DFT results

Zr<sub>3</sub>NbMo<sub>2</sub>N<sub>6</sub> (Cm, #8) was studied in MACE-MPA-0 (machine-learned potential), where its ΔE<sub>f</sub> equals -0.99 eV/atom. ZrTiInN (P-6m2) was studied in r²SCAN (remark: doubtful: it includes the strain energy of another functional's geometry), where its ΔE<sub>f</sub> equals -1.19 eV/atom. Ru<sub>3</sub>IrO<sub>8</sub> (P2/m, #10) was studied in MACE-MPA-0 (machine-learned potential), where its ΔE<sub>f</sub> equals -1.12 eV/atom. ZrTaMo<sub>2</sub>Si<sub>8</sub> (C222, #21) was studied in GGA-PBE (remark: doubtful: it includes the strain energy of another functional's geometry), where its ΔE<sub>f</sub> equals -0.42 eV/atom.